Calculated properties

formula  case  method  shortest bond length B-Br [Å]  longest bond length B-Br [Å]  bond length B-O (to the surface) [Å]  height above the adsorbate-free surface's top heavy atom [Å]
α-cristobalite SiO₂(101) with 4.9 Q³ silanols/nm²  B atom (bonded to 3 Br, and to O of the surface) of intact adsorbed BBr3, coverage = 0.61/nm2  r2SCAN+rVV10  1.98  2.02  1.55  1.4